Simulation summary

Task: estimate the r²SCAN molecular dynamics result for the recoil ejection of O from the surface of bare amorphous HfO2 (kick along the outward normal to the O atom, which has 3 O-Hf bonds to the surface and lies 1.21 Å below the highest atom, 1.19 nm² cell at 0 K, one trajectory after a recoil of 11.13 eV) (remark: a learned potential made the glass).
Answer: PE gain (t = 4.74 fs) 1.44 eV, PE gain (t = 10.08 fs) 4.32 eV, PE gain (t = 15.48 fs) 6.58 eV, PE gain (t = 23.62 fs) 8.04 eV, PE gain (t = 34.92 fs) 8.65 eV and PE gain (t = 45.81 fs) 8.97 eV

Task: estimate the r²SCAN molecular dynamics result for one impact of a neutral 25 eV Ar atom on WS2 monolayer (polar angle 0°, impact parameter 0.49 Å relative to the outermost S and 1.42 Å relative to W 1.6 Å below the top, 0 K, depth referenced to the highest host atom (negative above)) (remark: one trajectory, not a mean).
Answer: PE gain (t = 1.2 fs) -0.01 eV, PE gain (t = 7.1 fs) 0.11 eV, PE gain (t = 13.1 fs) 1.20 eV, PE gain (t = 19.4 fs) 6.17 eV, PE gain (t = 25.6 fs) 11.97 eV and PE gain (t = 29.6 fs) 12.10 eV

Task: estimate the r²SCAN molecular dynamics result for one impact of a neutral 50 eV Ar atom on α-quartz SiO2(0001) with 9.7 geminal silanols per nm², after 6.3 exchanges per nm² of OH for Cl (incident along the normal, on a line that passes 1.52 Å from Cl 0.7 Å above the top and 1.33 Å from O 2.2 Å below the top, slab at 0 K, depths below the host's highest atom, negative above it) (remark: the total energy wasn't well conserved; one trajectory, not a mean).
Answer: PE gain (t = 0.8 fs) -0.01 eV, PE gain (t = 5 fs) 0.04 eV, PE gain (t = 9.2 fs) 0.57 eV, PE gain (t = 13.4 fs) 3.09 eV, PE gain (t = 17.7 fs) 7.90 eV and PE gain (t = 22.2 fs) 8.43 eV

Q: What does r²SCAN molecular dynamics give for the recoil ejection of W from the surface of (110)-oriented tungsten with 10.6 × 10¹⁴ hydrogen atoms/cm² added to its bare surface (θ = 0° kick along the outward normal to W, 11.64 eV, anchored by 10 W-W and 3 W-H bonds, 1.06 Å below the highest atom, 0.85 nm² cell, 0 K, single trajectory)?
A: The PE gain (t = 161.51 fs) is 9.82 eV, the PE gain (t = 208.18 fs) is 10.08 eV and the PE gain (t = 261.05 fs) is 10.01 eV.

Q: What does r²SCAN molecular dynamics give for the recoil ejection of Si from the surface of Si(100)-(2×1):Br with one Br per dimer Si atom (Si kicked along the outward surface normal with 17.93 eV, bonded by 4 Si-Si bonds, 3.31 Å beneath the topmost atom, 1.18 nm² supercell, T = 0 K, single trajectory)?
A: The PE gain (t = 116.45 fs) is 12.94 eV.

Task: estimate the r²SCAN molecular dynamics result for the recoil ejection of In from the surface of clean InP(110) surface (single trajectory, 6.631 eV given to the In 0.64 Å lower than the top atom of the slab (3 In-P bonds to the surface), directed 25° off the outward normal along a random unobstructed azimuth, 1.47 nm² lateral cell, 0 K).
Answer: PE gain (t = 162.27 fs) 4.41 eV, PE gain (t = 199.83 fs) 4.82 eV and PE gain (t = 245.75 fs) 5.00 eV

Q: What does r²SCAN molecular dynamics give for one impact of a neutral 15 eV Ar atom on bare MgO(100) (incident along the normal, on a line that passes 1.09 Å from O at the top and 1.11 Å from Mg at the top, slab at 0 K, depths below the host's highest atom, negative above it) (remark: the total energy wasn't well conserved; one trajectory, not a mean)?
A: The PE gain (t = 207.8 fs) is 5.52 eV.

Q: What does r²SCAN molecular dynamics give for one impact of a neutral 15 eV Ar atom on bare amorphous InGaZnO4 (normally incident, aim offset 0.1 Å from the highest In atom, line passing O (at the top) at 1.69 Å and In (1.2 Å below the top) at 0.10 Å, slab 0 K, depth origin at the host's highest atom, increasing downward, negative above) (remark: one trajectory, not a mean; a learned potential made the glass)?
A: The PE gain (t = 54.1 fs) is 3.62 eV, the PE gain (t = 66.8 fs) is 3.31 eV, the PE gain (t = 79.3 fs) is 3.29 eV, the PE gain (t = 122.3 fs) is 5.11 eV and the PE gain (t = 206.3 fs) is 4.75 eV.

Q: What does r²SCAN molecular dynamics give for one impact of a neutral 35 eV Ar atom on reconstructed amorphous Al2O3 with F (normal incidence, aimed 0.1 Å from the highest atom (F), path passing 0.07 Å from F 1.3 Å above the top and 0.98 Å from Al at the top, slab at 0 K, depth below the host's highest atom (negative above)) (remark: one trajectory, not a mean; a learned potential made the glass)?
A: The PE gain (t = 1 fs) is -0.01 eV, the PE gain (t = 6 fs) is 0.14 eV, the PE gain (t = 11 fs) is 2.11 eV, the PE gain (t = 17.2 fs) is 12.89 eV, the PE gain (t = 18.3 fs) is 13.89 eV and the PE gain (t = 30.9 fs) is 7.88 eV.

Task: estimate the r²SCAN molecular dynamics result for the recoil ejection of Al from the surface of (110)-oriented aluminum with 6.7 × 10¹⁴ chlorine atoms/cm² added to its bare surface (θ = 0° kick along the outward normal to Al, 8.192 eV, anchored by 7 Al-Al and 2 Al-Cl bonds, 2.08 Å below the highest atom, 0.90 nm² cell, 0 K, single trajectory).
Answer: PE gain (t = 7.15 fs) 0.89 eV, PE gain (t = 15.41 fs) 3.48 eV, PE gain (t = 28.81 fs) 2.72 eV, PE gain (t = 56.86 fs) 4.21 eV, PE gain (t = 92.4 fs) 6.10 eV and PE gain (t = 119.67 fs) 6.21 eV

Q: What does r²SCAN molecular dynamics give for the recoil ejection of In from the surface of bare In0.5Ga0.5As(110) (kick 25° from the outward normal at a random open azimuth to the In atom, which has 3 In-As bonds to the surface and lies 0.71 Å below the highest atom, 1.46 nm² cell at 0 K, one trajectory after a recoil of 6.46 eV)?
A: The PE gain (t = 160.41 fs) is 3.90 eV, the PE gain (t = 194.37 fs) is 4.27 eV, the PE gain (t = 231.06 fs) is 4.35 eV and the PE gain (t = 269.48 fs) is 4.32 eV.

Q: What does r²SCAN molecular dynamics give for one impact of a neutral 4 eV Xe atom on bare Pt(111) (incident at 45° from the normal, on a line that passes 0.89 Å from Pt at the top and 1.11 Å from Pt at the top, slab at 0 K, depths below the host's highest atom, negative above it) (remark: one trajectory, not a mean)?
A: The PE gain (t = 1.3 fs) is -0.06 eV, the PE gain (t = 27.2 fs) is -0.10 eV, the PE gain (t = 53.6 fs) is -0.12 eV, the PE gain (t = 80.1 fs) is -0.03 eV, the PE gain (t = 107.2 fs) is 0.35 eV and the PE gain (t = 136.4 fs) is 1.44 eV.

Task: estimate the r²SCAN molecular dynamics result for the recoil ejection of RuCl from the surface of initially bare Ru(0001), then modified (added Cl: 1.3 per nm²) (kick along the outward normal to the group fragment of 1 Ru and 1 Cl as a whole with ligands that it shared with its neighbours, which has 9 Ru-Ru and 2 Cl-Ru bonds to the surface and whose Ru lies 1.95 Å below the highest atom, 0.76 nm² cell at 0 K, one trajectory after a recoil of 8.844 eV).
Answer: PE gain (t = 169.09 fs) 7.65 eV and PE gain (t = 245 fs) 7.91 eV

Task: estimate the r²SCAN molecular dynamics result for one impact of a neutral 25 eV Ar atom on initially bare TiN(100), after adding 8.4 Cl per nm² (normal incidence, aimed 0.1 Å from the highest atom (Cl), path passing 0.10 Å from Cl 2.2 Å above the top and 0.10 Å from Ti at the top, slab at 0 K, depth below the host's highest atom (negative above)) (remark: one trajectory, not a mean).
Answer: PE gain (t = 62.6 fs) 14.22 eV, PE gain (t = 85.7 fs) 14.27 eV, PE gain (t = 108.1 fs) 9.19 eV, PE gain (t = 129.8 fs) 8.31 eV, PE gain (t = 170.4 fs) 8.84 eV and PE gain (t = 294.2 fs) 7.77 eV

Q: What does r²SCAN molecular dynamics give for one impact of a neutral 50 eV Kr atom on Si0.5Ge0.5(100)-(2×1), with one Cl on each dimer atom (incident along the normal, on a line that passes 0.53 Å from Cl 2.0 Å above the top and 1.22 Å from Ge at the top, slab at 0 K, depths below the host's highest atom, negative above it) (remark: one trajectory, not a mean)?
A: The PE gain (t = 459.1 fs) is 18.30 eV and the PE gain (t = 543.1 fs) is 17.85 eV.

Q: What does r²SCAN molecular dynamics give for one impact of a neutral 25 eV Ne atom on rearranged NH2/NH-functionalized a-Si3N4 surface (θ_i = 0°, aimed at a spot 0.1 Å from the highest-lying Si atom, trajectory line 0.60 Å from H lying 0.7 Å above the top and 0.66 Å from N lying at the top, T = 0 K, depth counted down from the host's highest atom, negative above it) (remark: one trajectory, not a mean; a learned potential made the glass)?
A: The PE gain (t = 27.4 fs) is 3.90 eV, the PE gain (t = 36.4 fs) is 10.70 eV, the PE gain (t = 48.4 fs) is 14.35 eV, the PE gain (t = 59.7 fs) is 12.77 eV, the PE gain (t = 70.5 fs) is 14.81 eV and the PE gain (t = 80.2 fs) is 13.29 eV.